Within r²SCAN+rVV10, alpha-CsPbI<sub>3</sub> [Pm-3m, no. 221] is found to have a density of 4.86 g/cm³, an energy above competing phases of 59 meV/atom and a cohesive energy of 2.79 eV/atom.

hexagonal CaAgBi [P6<sub>3</sub>mc, no. 186] was studied in r2SCAN meta-GGA, where its density equals 7.42 g/cm³, its energy above competing phases equals -26 meV/atom and its cohesive energy equals 3.06 eV/atom.

Within optB86b-vdW, tetragonal RaGa<sub>2</sub>Cl<sub>8</sub> [P422, no. 89] is found to have a density of 3.00 g/cm³ and an energy above competing phases of 44 meV/atom.

Within r²SCAN+rVV10, orthorhombic Rb<sub>2</sub>Ag<sub>2</sub>SiTe<sub>4</sub> [Ccce, no. 68] is found to have a density of 5.24 g/cm³, an energy above competing phases of 5 meV/atom and a cohesive energy of 3.11 eV/atom.